DFT results

## Fe6IrAl in No. 166
PBEsol results
remark: doubtful: two programs disagree under PBEsol
density of electronic states g(E) within roughly 0.2 eV on either side of the Fermi level: 0.820 states/eV per atom

## perovskite-type Mn4C, +3.6% uniaxial strain along [001]
MN15-L results
remark: doubtful: the run may have ended in a false, metastable or unconverged electronic or spin state
density of electronic states g(E) within roughly 0.2 eV on either side of the Fermi level: 0.545 states/eV per atom
spin polarisation near the Fermi level: -30.16 %
maximum local spin moment: 3.977 Bohr magnetons

## MgTaCo2 in No. 225, on the lattice of MgTaIr2
PBEsol results
density of electronic states g(E) within roughly 0.2 eV on either side of the Fermi level: 0.500 states/eV per atom
⟨vF⟩: 3.521 10⁵ m/s
spin polarisation near the Fermi level: 75.46 %
maximum local spin moment: 0.682 Bohr magnetons

## CoCu5 in No. 12, on the lattice of CoNi5
OFR2 results
density of electronic states g(E) within roughly 0.2 eV on either side of the Fermi level: 0.496 states/eV per atom
spin polarisation near the Fermi level: -34.81 %
maximum local spin moment: 1.379 Bohr magnetons

## Ag2Co5Cu in No. 65
PBEsol results
density of electronic states g(E) within roughly 0.2 eV on either side of the Fermi level: 1.252 states/eV per atom
spin polarisation near the Fermi level: -76.59 %
maximum local spin moment: 1.688 Bohr magnetons
magneto-crystalline anisotropy energy per atom (positive values indicate an easy axis): 0.094 meV/atom
E_MCA/V (easy axis positive): 1.242 MJ/m³
orbital moment of the most magnetic element: 0.108 Bohr magnetons

## BaHgSn in No. 194
PBEsol results
remark: doubtful
density of electronic states g(E) within roughly 0.2 eV on either side of the Fermi level: 0.149 states/eV per atom

## MnFeGe in No. 59
PBEsol results
density of electronic states g(E) within roughly 0.2 eV on either side of the Fermi level: 0.595 states/eV per atom
spin polarisation near the Fermi level: -43.41 %
maximum local spin moment: 2.705 Bohr magnetons

## Mo2B in No. 162, on the lattice of Mo2C
LDA results
density of electronic states g(E) within roughly 0.2 eV on either side of the Fermi level: 0.493 states/eV per atom